Computed values

high-temperature hexagonal BaAl₂O₄, ε_biax = -1.2% in the (0001) plane
functional: mBJ
remark: doubtful
hole mass (harmonic mean over directions): 2.658 m_e

Ni₂Pd₄Cu₃Sn₃ (P3m1), constrained to the Ni₂Ag₄Cu₃Sn₃ lattice
functional: r2SCAN
mean distance to the nearest neighbour: 2.640 Å
mean distance from the Pd site to its first shell of neighbours: 2.922 Å

SrIn2O4 (I4/mmm)
functional: MACE-MPA-0+D3(BJ) (machine-learned potential)
bulk modulus: 110 GPa

Ti5Cu6Al (Immm)
functional: HSE12
net moment: 0.4 μB per atom